DFT results

At the PBEsol+SOC level, HfZrS3Se [Cm, no. 8] shows a calculated smallest direct gap of 0.643 eV.

According to hybrid DFT (HSE06), AuSnSb2 [Cmmm, no. 65] has a cell volume per atom of 25.6 Å³ per atom.

According to TASK, GaAlN2 [R-3m, no. 166] (ε_[11-20] = +0.8%, uniaxial) has a calculated smallest direct gap of 4.504 eV.

According to optB88-vdW, Ta2WTiC4 [Cmmm, no. 65] has a formation energy per atom of -0.61 eV atom⁻¹.

According to DFT (r2SCAN), Pb5Se4Te [R-3m, no. 166] (+1% equibiaxial strain in (0001)) has a cell volume per atom of 30.8 Å³ per atom.

According to r2SCAN+D3(BJ), HfPt2SSe5 [P3m1, no. 156] (same cell size and shape as TiPt2SSe5) has a lowest Γ-point phonon frequency excluding acoustic modes (imaginary reported as negative) of 25.04 cm-1.

At the DFT (LDA) level, CV2 [P-3m1, no. 164] (ε_[11-20] = +2.4%, uniaxial) (remark: doubtful: the cells may differ in a second way, such as a distortion that only some of them made, so their differences needn't come from the stated change) shows an electronic DOS in a window of about ±0.2 eV centered on the Fermi energy of 0.490 states/eV per atom, an average Fermi velocity of 3.675 10⁵ m/s, a strain energy of -6.457 meV/atom and a uniaxial normal stress (compression negative) of 2.978 GPa.

At the DFT (r2SCAN) level, SrYRu2Si2 [P4mm, no. 99] (same cell size and shape as LaYRu2Si2) shows a ρλ product along [001] of 20.94 10⁻¹⁶ Ω m².

At the DFT (PBEsol) level, VAg4 [C2/m] shows a net spin moment of 0.00 μ_B/atom.

At the Stillinger-Weber (force field) level, Cd2SeS [P3m1, no. 156] shows a maximum zone-centre phonon frequency ω_max of the modelled cell of 363.1 cm-1.

According to DFT (PBEsol), ferroelectric LiTaO3 [R3c] has a lowest Γ-point phonon frequency excluding acoustic modes (imaginary reported as negative) of 141.1 cm-1, an average lattice thermal conductivity at 300 K of 6.174 W/m·K, a lattice thermal conductivity perpendicular to the c axis at 300 K of 5.483 W/m·K, a c-axis lattice thermal conductivity at 300 K of 7.557 W/m·K and a directionally averaged lattice thermal conductivity at 300 K without isotope scattering of 6.185 W/m·K. In the lab, it shows a thermal conductivity of 4.4 W/(m K) (298 K) and a thermal conductivity of 4.2 W/(m K) (single crystal).

At the DFT (r2SCAN) level, HgInAsSe [R3m, no. 160] shows an elastic stiffness c44 of 18.70 GPa, a VRH Poisson's ratio of 0.324, a polycrystalline longitudinal elastic wave velocity vl of 3.483 km s⁻¹, a shear sound speed (polycrystalline) of 1.778 km s⁻¹ and a Debye characteristic temperature from elastic data of 192.9 K.

According to hybrid DFT (HSE06), Pb3CdS2Se2 [R3m, no. 160] (ε_[11-20] = -1.5%, uniaxial) has a cell volume per atom of 26.1 Å³ per atom.

At the DFT (r2SCAN) level, Ta2NbRu6Pt3 [C2/m, no. 12] (pressure: 4 GPa) shows an electronic DOS in a window of about ±0.4 eV centered on the Fermi energy of 0.667 states/eV per atom.

According to optB88-vdW, Ba3SrC8 [C2] has a conduction-band effective mass of 0.56 mₑ.

At the optPBE-vdW level, CaLaIrCu [P3m1, no. 156] shows an electronic DOS in a window of about ±0.2 eV centered on the Fermi energy of 0.542 states/eV per atom and an average Fermi velocity of 4.564 10⁵ m/s.

According to OFR2, TiWVC3 [P3m1, no. 156] has an electronic DOS in a window of about ±0.2 eV centered on the Fermi energy of 0.485 states/eV per atom.

According to DFT (PBEsol), InGaNBi [Pmn2_1, no. 31] (remark: doubtful: it relaxed to a cell whose proportions differ from the given one's by over 8%) has a lowest Γ-point phonon frequency excluding acoustic modes (imaginary reported as negative) of 22.57 cm-1.

According to DFT (PBEsol), Pb2InO3F [P4/nmm, no. 129] has an orientationally averaged effective hole mass (harmonic average) of 0.804 mₑ.

According to DFT (r2SCAN), Nb3W4Mo [P4/mmm, no. 123] has an e-ph resistivity at 300 K (I ∥ ab) of 4.215 μΩ·cm, a phonon-limited electrical resistivity ρc at 300 K of 5.532 μΩ·cm, a dimensionless electron–phonon coupling λel-ph of 0.227 and an electron mean free path λ (300 K) of 19.62 nm.

According to optB88-vdW, Ta4Al [I4/m, no. 87] has a formation energy per atom of -0.03 eV atom⁻¹. In experiments on Ta4Al (phase not stated), the formation enthalpy is -43.5 kJ/mol (298 K, Knudsen effusion mass spectrometry).

At the hybrid DFT (HSE06) level, CdSnAsSb [R3m] (+4.5% uniaxial strain along [0001], other dimensions held) shows a calculated energy band gap of 0.00 eV.

According to HSE12, Sn3Ge2SiN8 [R3m, no. 160] (pressure: 6 GPa) has a calculated smallest direct gap of 2.527 eV.

At the hybrid DFT (HSE06) level, K2H2Te [C2/c, no. 15] shows a calculated energy band gap of 4.11 eV.